1. MnTe (Cmc21), uniaxially strained by +2.4% along [100]: r²SCAN theoretical band-gap energy 2.08 eV [measured: unstrained MnTe (hexagonal, P63/mmc): optical gap = 1.25 eV (300 K, optical absorption and reflection)]
2. MgPb3Sn2Se6 (P3m1), +5.4% shear strain between [11-20] and [1-100]: HSE (remark: doubtful: the cells may differ in a second way, such as a distortion that only some of them made, so their differences needn't come from the stated change) theoretical band-gap energy 0.21 eV